Computed values

According to r²SCAN, a-InGaZnO (In:Ga:Zn = 2:1:2) with one O atom replaced by N (remark: a learned potential made the glass; not checked against measurements, and a related check on crystals missed; a single hole may be bound too weakly) has a standard deviation over sites of the effective correlation energy U of 0.42 eV.